Computed values

monoclinic TlSbF₆(100) surface (C2/m), 11.4 Å slab | HSE12s | EA 3.78 eV
Y₂OBr₂, nanosheet | HSE06 | EA 3.98 eV
monoclinic Cd₂BaCs₂O₄(010) surface (C2/m), 7.9 Å slab | HSE06 | EA 1.41 eV
SrCu2Se2 (P-3m1), (11-20) surface, 4.1 Å film | N12 | EA 2.37 eV
Ba2TiS3Se (Immm), (010) surface, 9.8 Å film | HISS | EA 3.56 eV
alpha-UO₃(101̄0) surface (P3̄m1), 19.5 Å slab | PBEsol | EA 5.62 eV
monoclinic Ga₄In₂Te₃S₃ (Cm), nanosheet, 1-layer | vdW-DF-cx (remark: doubtful) | EA 3.95 eV
triclinic CuGd₃O₆(110) surface (P1̄), 8.8 Å slab | HSE06 (remark: doubtful: the cells may differ in a second way, such as a distortion that only some of them made, so their differences needn't come from the stated change) | EA 4.65 eV
Rb2HgO2 (I4/mmm), (110) surface, 8.7 Å film | r²SCAN+D4 | EA 1.38 eV
antifluorite Mg₂Ge(111) surface (Fm3̄m), 3.7 Å slab | HSE06@PBE | EA 2.59 eV
monoclinic Sn₂Ge₂S₃Se₅ (Pm), nanosheet, 3 monolayers | PBEsol+D3 (remark: doubtful) | EA 5.82 eV
tetragonal TlKSe₂(100) surface (I4/mcm), 12.0 Å slab | LDA | EA 4.49 eV
orthorhombic SrS₃(010) surface (Aea2), 4.0 Å slab | v2-sregTM | EA 3.05 eV
monoclinic TiHf₃S₄Se₄ (Pm), nanosheet, 2 monolayers | rVV10 | EA 5.53 eV
rhombohedral SnMgF₆(112̄0) surface (R3̄), 13.3 Å slab | PBEsol | EA 4.84 eV
half-Heusler NiScSb(110) surface (F4̄3m), 8.5 Å slab | LDA | EA 3.68 eV